Relaxed structures from a DFT study of F on C's site next to interstitial O in SiC (P63mc); 4H polytype

They can include metastable forms, forms that only their symmetry keeps from distorting, and reference structures, such as a clean host or a free molecule. Many lattices were held, and may come from another functional. Learned potentials proposed many of the starting structures, and made any amorphous part.

A supercell with the defect (79 C, 1 F, 1 O and 80 Si atoms, net moment 1 μB), relaxed in r2SCAN:
161
Lattice="-6.1558 10.6622 0 7.6948 -2.6655 -10.0772 -12.3116 -5.3311 0" pbc="T T T"
Si -1.534 -2.666 -10.076
Si 4.605 -2.666 -10.064
Si -3.073 0.003 -10.073
Si 4.614 2.66 -10.076
Si -0.005 5.32 -10.061
Si 3.078 5.329 -10.076
Si 1.535 7.995 -10.068
O -3.651 4.997 -8.659
C -6.144 -5.3 -8.19
C -3.098 -5.324 -8.19
C -7.692 -2.668 -8.188
C -4.606 -2.653 -8.191
C -1.53 -2.66 -8.187
C 1.55 -2.69 -8.197
C 4.668 -2.572 -8.19
C -9.199 -0.001 -8.19
C -6.154 -0.02 -8.191
C -3.066 0.009 -8.186
C 0.003 0.004 -8.188
C 3.077 0.01 -8.192
C -4.656 2.6 -8.197
C -10.758 2.678 -8.183
C -7.703 2.66 -8.192
C -1.554 2.695 -8.193
C 1.548 2.664 -8.189
C -6.235 5.329 -8.199
C 0.109 5.329 -8.185
Si -4.623 -6.209 -7.558
Si -0.003 -3.565 -7.555
Si -6.145 -3.537 -7.56
Si -3.074 -3.548 -7.56
Si -7.681 -0.898 -7.56
Si -4.606 -0.882 -7.56
Si -1.535 -0.885 -7.554
Si 1.546 -0.884 -7.554
Si 4.634 -0.831 -7.556
Si -6.179 1.745 -7.562
Si -9.23 1.775 -7.557
Si -3.087 1.783 -7.553
Si 0.007 1.781 -7.552
Si 3.079 1.776 -7.563
Si -7.736 4.437 -7.562
Si -4.764 4.359 -7.641
Si 1.602 4.434 -7.552
Si 0.029 7.127 -7.558
F -2.168 5.856 -7.459
Si -1.253 4.352 -7.422
Si -3.021 7.419 -7.418
C -7.692 -6.202 -5.662
C -9.237 -3.553 -5.669
C -3.078 -3.553 -5.665
C -6.154 -3.547 -5.667
C -10.753 -0.888 -5.655
C -7.689 -0.887 -5.666
C -4.614 -0.884 -5.665
C -1.539 -0.888 -5.658
C 1.533 -0.881 -5.658
C -12.319 1.776 -5.657
C -9.234 1.777 -5.663
C -6.158 1.781 -5.671
C -3.071 1.776 -5.657
C 0.002 1.772 -5.658
C -10.774 4.444 -5.664
C -7.693 4.441 -5.671
C -4.592 4.458 -5.742
C -6.157 7.117 -5.658
C -1.493 4.4 -5.591
C -3.096 7.17 -5.59
Si -4.61 2.672 -5.06
Si -6.147 5.336 -5.061
Si -3.064 5.339 -5.052
Si -9.235 -5.325 -5.037
Si -6.155 -5.323 -5.044
Si -10.769 -2.666 -5.036
Si -7.699 -2.666 -5.049
Si -4.616 -2.661 -5.045
Si -1.546 -2.662 -5.033
Si -12.281 0.002 -5.006
Si -9.221 0.002 -5.034
Si -6.152 0.006 -5.047
Si -3.077 -0.004 -5.033
Si -0.002 0 -5.032
Si -1.528 2.637 -4.998
Si -13.839 2.693 -5.007
Si -10.772 2.667 -5.038
Si -7.695 2.667 -5.041
Si -9.229 5.33 -5.048
Si -4.639 8.023 -4.998
C -7.709 -2.67 -3.167
C -4.627 -2.67 -3.156
C -6.157 0.009 -3.167
C -7.694 2.665 -3.153
C -4.617 2.671 -3.165
C -12.319 5.323 -3.162
C -9.226 5.325 -3.167
C -6.15 5.328 -3.166
C -3.079 5.329 -3.159
C -9.238 -5.331 -3.149
C -10.777 -2.668 -3.15
C -12.302 0.003 -3.13
C -9.23 0.002 -3.147
C -3.081 -0.009 -3.137
C -0.004 -0.002 -3.142
C -13.848 2.669 -3.133
C -10.77 2.665 -3.149
C -1.54 2.651 -3.126
C -7.705 7.998 -3.136
C -4.631 8.003 -3.125
Si -6.179 -1.768 -2.559
Si -10.774 6.196 -2.557
Si -10.776 -4.444 -2.515
Si -7.697 -4.444 -2.525
Si -12.311 -1.781 -2.511
Si -9.24 -1.777 -2.524
Si -3.096 -1.787 -2.498
Si -13.85 0.886 -2.516
Si -10.764 0.892 -2.508
Si -7.692 0.89 -2.519
Si -4.619 0.89 -2.525
Si -1.541 0.878 -2.501
Si -15.392 3.557 -2.511
Si -12.307 3.55 -2.516
Si -9.23 3.554 -2.52
Si -6.155 3.554 -2.526
Si -3.079 3.551 -2.519
Si -7.692 6.216 -2.525
Si -4.618 6.218 -2.519
Si -6.166 8.888 -2.5
C -6.203 -1.762 -0.692
C -10.782 6.17 -0.691
C -10.777 -4.444 -0.622
C -12.316 -1.778 -0.622
C -9.252 -1.774 -0.633
C -13.853 0.88 -0.625
C -10.766 0.891 -0.617
C -7.691 0.891 -0.622
C -4.619 0.889 -0.628
C -1.544 0.878 -0.615
C -12.314 3.536 -0.628
C -15.39 3.553 -0.622
C -9.229 3.556 -0.622
C -6.155 3.554 -0.631
C -3.081 3.551 -0.626
C -13.852 6.217 -0.627
C -7.692 6.216 -0.627
C -4.617 6.217 -0.625
C -9.286 8.854 -0.561
C -6.166 8.885 -0.613
Si -10.887 7.93 -0.137
Si -10.783 -2.665 0
Si -7.724 -2.659 -0.017
Si -12.309 0.001 0
Si -6.155 -0.01 -0.016
Si -13.853 2.655 -0.001
Si -7.691 2.667 -0.001
Si -4.621 2.667 -0.001
Si -1.543 2.666 0.001
Si -15.394 5.329 0
Si -12.319 5.302 -0.015
Si -9.24 5.339 -0.015
Si -6.153 5.326 -0.001

A supercell with the defect (47 C, 1 F, 1 O and 48 Si atoms, net moment 1 μB), relaxed in r2SCAN:
97
Lattice="9.2337 5.3311 0 -9.2337 5.3311 0 0 5.3311 10.0772" pbc="T T T"
Si -1.548 2.662 0.012
Si 1.532 2.663 0.005
Si -0.014 5.335 -0.001
Si 1.542 7.991 0.002
Si 0.003 10.648 0.017
O 5.566 5.014 1.416
C -1.475 2.745 1.878
C 1.543 2.671 1.892
C -6.122 5.315 1.887
C 2.995 5.329 1.882
C -3.07 5.361 1.883
C -0.016 5.368 1.89
C -4.654 7.939 1.88
C -1.552 8.049 1.892
C 1.555 7.994 1.893
C 4.611 7.979 1.871
C 0.121 10.647 1.894
Si 4.465 4.363 2.434
Si 0.028 1.784 2.514
Si -4.58 4.44 2.527
Si 1.496 4.446 2.524
Si -1.538 4.489 2.529
Si -6.168 7.08 2.517
Si -3.088 7.129 2.52
Si 0.014 7.124 2.527
Si 3.079 7.091 2.515
Si 1.615 9.754 2.524
F 7.08 5.82 2.615
Si 6.207 7.491 2.665
Si -1.258 9.706 2.664
C -4.59 9.789 4.329
C 1.538 4.438 4.418
C -1.525 4.455 4.423
C -6.155 7.109 4.41
C -3.068 7.109 4.415
C 0.01 7.102 4.424
C 3.083 7.109 4.41
C 1.561 9.768 4.419
C 4.619 9.781 4.42
C 0 12.428 4.414
C 6.145 7.16 4.48
C -1.483 9.72 4.497
Si -3.072 5.331 5.039
Si 3.087 5.333 5.015
Si -7.694 7.995 5.037
Si -4.607 8.009 5.008
Si 1.548 7.995 5.044
Si -3.061 10.666 5.019
Si 3.083 10.667 5.039
Si 0.007 5.332 5.056
Si -1.525 7.958 5.087
Si 4.597 8.017 5.067
Si 7.715 8.015 5.062
Si 0.034 10.659 5.072
C -0.005 5.331 6.949
C -4.618 8.013 6.895
C 1.537 7.994 6.931
C 4.596 7.993 6.933
C -6.156 10.657 6.907
C -3.079 10.658 6.913
C 0.005 10.659 6.945
C 3.065 10.662 6.918
C 6.147 10.656 6.927
C -1.526 13.326 6.93
C 1.537 13.327 6.925
C -1.541 7.972 6.967
Si -6.159 8.887 7.548
Si 6.149 8.863 7.528
Si -4.624 11.542 7.547
Si 4.594 11.566 7.514
Si -1.554 6.2 7.595
Si 1.54 6.219 7.56
Si -3.082 8.885 7.559
Si 0 8.88 7.572
Si 3.069 8.89 7.565
Si -1.54 11.55 7.557
Si 1.535 11.555 7.563
Si 0.004 14.216 7.569
C 6.143 8.839 9.393
C -6.161 8.884 9.446
C -4.63 11.535 9.436
C 1.519 11.554 9.449
C 4.567 11.571 9.38
C -1.59 6.182 9.526
C 1.532 6.219 9.454
C -3.083 8.887 9.454
C -0.007 8.882 9.459
C 3.07 8.888 9.457
C -1.547 11.556 9.453
C 0.001 14.214 9.46
Si 6.036 10.602 9.944
Si -6.158 10.654 10.074
Si -3.084 10.67 10.074
Si 3.048 10.672 10.064
Si -4.629 13.299 10.06
Si -1.547 13.338 10.064
Si 4.612 13.318 10.058

A supercell with the defect (47 C, 1 F, 1 O and 48 Si atoms, net moment 1 μB), relaxed in HSE06:
97
Lattice="9.2337 5.3311 0 -9.2337 5.3311 0 0 5.3311 10.0772" pbc="T T T"
Si -1.549 2.664 0.013
Si 1.532 2.663 0.005
Si 1.543 7.992 0.002
Si 0.001 10.653 0.015
O 5.559 5.028 1.417
C 1.544 2.671 1.893
C -1.486 2.752 1.888
C -6.126 5.314 1.886
C 2.995 5.331 1.882
C -3.071 5.353 1.89
C -0.011 5.367 1.889
C -4.652 7.938 1.879
C -1.55 8.036 1.888
C 1.56 7.995 1.891
C 4.631 7.975 1.883
C 0.116 10.654 1.892
Si 4.462 4.36 2.434
Si 0.027 1.788 2.513
Si -4.591 4.446 2.525
Si 1.498 4.444 2.525
Si -1.527 4.497 2.528
Si -6.169 7.081 2.517
Si -3.087 7.126 2.518
Si 0.016 7.128 2.526
Si 3.081 7.093 2.516
Si 1.606 9.753 2.525
F 7.075 5.828 2.616
Si 6.219 7.413 2.649
Si -1.235 9.681 2.67
C -4.591 9.789 4.33
C 1.537 4.438 4.418
C -1.527 4.455 4.422
C -6.155 7.109 4.41
C -3.069 7.109 4.414
C 0.009 7.101 4.424
C 3.082 7.109 4.41
C 1.559 9.768 4.419
C 4.619 9.78 4.418
C -0.001 12.429 4.414
C 6.144 7.162 4.476
C -1.487 9.723 4.497
Si -3.073 5.333 5.038
Si 3.086 5.333 5.015
Si -7.695 7.995 5.038
Si -4.608 8.01 5.007
Si 1.545 7.996 5.044
Si -3.063 10.667 5.023
Si 3.082 10.667 5.038
Si 0.006 5.332 5.056
Si -1.526 7.959 5.087
Si 4.595 8.017 5.064
Si 7.715 8.016 5.06
Si 0.033 10.659 5.073
C -0.006 5.333 6.949
C -4.618 8.015 6.895
C 1.537 7.995 6.932
C 4.596 7.994 6.932
C -6.156 10.658 6.908
C -3.08 10.66 6.914
C 0.004 10.66 6.946
C 3.065 10.662 6.917
C 6.146 10.658 6.927
C -1.527 13.327 6.93
C 1.537 13.328 6.926
C -1.542 7.974 6.967
Si -6.158 8.888 7.549
Si 6.149 8.865 7.528
Si -4.625 11.544 7.548
Si 4.593 11.568 7.513
Si -1.555 6.202 7.596
Si 1.54 6.22 7.56
Si -3.082 8.886 7.559
Si -0.001 8.88 7.573
Si 3.069 8.891 7.566
Si -1.54 11.551 7.558
Si 1.535 11.555 7.563
Si 0.004 14.218 7.57
C 6.143 8.841 9.394
C -6.159 8.885 9.448
C -4.63 11.536 9.438
C 1.518 11.554 9.448
C 4.565 11.574 9.38
C -1.592 6.185 9.525
C 1.532 6.22 9.452
C -3.083 8.89 9.455
C -0.008 8.882 9.461
C 3.07 8.89 9.457
C -1.547 11.555 9.453
C 0 14.216 9.461
Si 6.034 10.603 9.941
Si -4.618 7.989 10.061
Si -6.16 10.656 10.072
Si -3.084 10.671 10.076
Si -0.012 10.667 10.075
Si 3.048 10.674 10.064
Si -4.627 13.301 10.061
Si -1.547 13.335 10.065

A supercell with the defect (47 C, 1 F, 1 O and 48 Si atoms, net moment 1 μB), relaxed in PBEsol:
97
Lattice="9.2337 5.3311 0 -9.2337 5.3311 0 0 5.3311 10.0772" pbc="T T T"
Si -1.55 2.666 0.011
Si 1.533 2.663 0.005
Si 1.542 7.991 0.001
Si 0.003 10.653 0.012
O 5.577 5.055 1.438
C 1.543 2.67 1.892
C -1.491 2.754 1.886
C -6.125 5.316 1.884
C 2.996 5.332 1.883
C -3.072 5.351 1.89
C -0.009 5.366 1.888
C -4.649 7.942 1.879
C -1.55 8.025 1.884
C 1.558 7.994 1.89
C 4.625 7.98 1.881
C 0.12 10.652 1.887
Si 4.464 4.362 2.444
Si 0.023 1.785 2.511
Si -4.593 4.449 2.525
Si 1.498 4.442 2.525
Si -1.526 4.499 2.527
Si -6.169 7.083 2.517
Si -3.087 7.124 2.519
Si 0.017 7.126 2.525
Si 3.079 7.093 2.517
Si 1.608 9.752 2.525
F 7.106 5.843 2.639
Si 6.208 7.402 2.639
Si -1.227 9.663 2.668
C -4.592 9.789 4.334
C 1.537 4.437 4.418
C -1.528 4.454 4.421
C -6.156 7.109 4.409
C -3.07 7.107 4.414
C 0.009 7.099 4.423
C 3.08 7.108 4.41
C 1.559 9.767 4.417
C 4.619 9.779 4.417
C -0.003 12.427 4.411
C 6.138 7.161 4.475
C -1.489 9.717 4.499
Si -3.074 5.332 5.039
Si 3.086 5.332 5.016
Si -7.697 7.993 5.037
Si -4.609 8.009 5.007
Si 1.544 7.996 5.044
Si -3.063 10.666 5.022
Si 3.081 10.667 5.037
Si 0.006 5.331 5.056
Si -1.527 7.954 5.09
Si 4.591 8.017 5.066
Si 7.713 8.014 5.056
Si 0.032 10.657 5.071
C -0.007 5.332 6.949
C -4.619 8.015 6.894
C 1.536 7.995 6.931
C 4.594 7.995 6.934
C -6.157 10.658 6.907
C -3.08 10.661 6.913
C 0.003 10.659 6.945
C 3.064 10.662 6.917
C 6.146 10.658 6.927
C -1.529 13.327 6.928
C 1.535 13.327 6.925
C -1.544 7.972 6.969
Si -6.16 8.888 7.548
Si 6.148 8.865 7.529
Si -4.625 11.544 7.548
Si 4.592 11.568 7.513
Si -1.555 6.201 7.598
Si 1.54 6.22 7.559
Si -3.084 8.887 7.558
Si -0.002 8.88 7.572
Si 3.067 8.892 7.567
Si -1.541 11.551 7.557
Si 1.534 11.555 7.562
Si 0.002 14.217 7.568
C 6.144 8.844 9.399
C -6.16 8.886 9.447
C -4.629 11.537 9.438
C 1.519 11.554 9.447
C 4.566 11.575 9.382
C -1.588 6.188 9.525
C 1.533 6.221 9.451
C -3.084 8.891 9.453
C -0.008 8.883 9.461
C 3.07 8.891 9.459
C -1.547 11.554 9.452
C 0 14.215 9.459
Si 6.042 10.61 9.942
Si -4.619 7.991 10.059
Si -6.16 10.657 10.071
Si -3.084 10.672 10.076
Si -0.012 10.667 10.074
Si 3.05 10.674 10.066
Si -4.627 13.303 10.062
Si -1.546 13.334 10.064

A supercell with the defect (47 C, 1 F, 1 O and 48 Si atoms, net moment 1 μB), relaxed in RPBE:
97
Lattice="9.2337 5.3311 0 -9.2337 5.3311 0 0 5.3311 10.0772" pbc="T T T"
Si -1.549 2.666 0.01
Si 1.532 2.663 0.005
Si 1.542 7.991 0.001
Si 0.002 10.653 0.012
O 5.573 5.047 1.432
C 1.544 2.671 1.892
C -1.487 2.757 1.884
C -6.125 5.315 1.885
C 2.994 5.332 1.883
C -3.072 5.352 1.889
C -0.009 5.367 1.888
C -4.65 7.939 1.88
C -1.552 8.026 1.883
C 1.559 7.993 1.889
C 4.625 7.978 1.88
C 0.122 10.653 1.886
Si 4.461 4.36 2.443
Si 0.025 1.786 2.511
Si -4.592 4.447 2.525
Si 1.497 4.442 2.526
Si -1.527 4.5 2.527
Si -6.17 7.082 2.518
Si -3.088 7.124 2.518
Si 0.017 7.128 2.526
Si 3.079 7.092 2.517
Si 1.608 9.751 2.525
F 7.101 5.841 2.637
Si 6.211 7.416 2.645
Si -1.218 9.66 2.672
C -4.591 9.79 4.332
C 1.537 4.437 4.419
C -1.528 4.455 4.421
C -6.156 7.109 4.41
C -3.069 7.108 4.414
C 0.009 7.1 4.423
C 3.08 7.108 4.41
C 1.559 9.768 4.418
C 4.619 9.78 4.417
C -0.003 12.427 4.412
C 6.138 7.163 4.479
C -1.489 9.717 4.502
Si -3.074 5.333 5.039
Si 3.086 5.332 5.015
Si -7.697 7.993 5.037
Si -4.609 8.01 5.007
Si 1.544 7.996 5.044
Si -3.063 10.666 5.022
Si 3.081 10.668 5.037
Si 0.006 5.331 5.056
Si -1.527 7.954 5.091
Si 4.59 8.018 5.067
Si 7.714 8.015 5.058
Si 0.032 10.658 5.072
C -0.007 5.332 6.949
C -4.619 8.016 6.894
C 1.536 7.995 6.931
C 4.594 7.995 6.934
C -6.157 10.658 6.907
C -3.08 10.661 6.913
C 0.003 10.659 6.946
C 3.064 10.662 6.917
C 6.146 10.658 6.927
C -1.528 13.327 6.929
C 1.536 13.327 6.925
C -1.544 7.972 6.97
Si -6.16 8.888 7.548
Si 6.148 8.865 7.528
Si -4.626 11.544 7.548
Si 4.592 11.568 7.512
Si -1.555 6.201 7.598
Si 1.54 6.22 7.559
Si -3.084 8.887 7.558
Si -0.001 8.88 7.572
Si 3.067 8.892 7.567
Si -1.541 11.55 7.557
Si 1.534 11.555 7.562
Si 0.003 14.217 7.569
C 6.144 8.842 9.396
C -6.16 8.886 9.446
C -4.63 11.537 9.437
C 1.518 11.554 9.447
C 4.565 11.576 9.379
C -1.589 6.187 9.525
C 1.533 6.221 9.45
C -3.084 8.891 9.453
C -0.008 8.882 9.46
C 3.07 8.891 9.459
C -1.547 11.554 9.451
C 0 14.215 9.459
Si 6.04 10.608 9.937
Si -4.619 7.991 10.058
Si -6.16 10.657 10.071
Si -3.084 10.672 10.076
Si -0.012 10.667 10.075
Si 3.049 10.675 10.065
Si -4.627 13.302 10.061
Si -1.547 13.333 10.063
